DFT results

crystal; case; method; remark; smallest bonded O–La distance [angstrom]; longest O-La bond distance [angstrom]
hydroxylated (0001) surface of hexagonal La2O3 with 10.0 OH groups per nm²; "surface O atom (bonded to 5 La; 3.2 Å below the surface's top heavy atom; one of 4 alike)"; r2SCAN+rVV10; "one of several forms of this termination; the surface is metastable, as it has a lower form"; 2.38; 3.06